Simulation summary

Crystal & System & Method & Ground-state partial charge on hafnium from Bader analysis [e] & Hf Bader charge variation ΔQ with respect to the perfect lattice [e] \\
\hline
monoclinic hafnium(IV) oxide & O vacancy complexed with an In-for-Hf substitution, charge +1, on the O site with 3 Hf at 2.04 to 2.14 Å, atom: Hf with 6 O at 2.02 to 2.15 Å, 2.3 Å from the defect & r2SCAN & 2.61 & -0.04 \\